Simulation summary

compound	space group	system	functional	remark	E_b to the dislocation (E_b > 0 attractive), E_F at midgap, q_core = -2, q_bulk = -1 [eV]
gallium(III) phosphide (GaP)	F-43m, No. 216	substitutional Ni on the Ga site at the P-core 90° Shockley partial, Burgers vector 1/6⟨112⟩, line along ⟨110⟩, glide plane (111), core structure: glide set, with the double-period reconstruction, one defect per 15.4 Å of line	dielectric-dependent r2SCAN hybrid on r2SCAN geometries	the same calculation in r2SCAN missed its lab check in Si; includes the potential of a charged line, which depends on the cell	1.06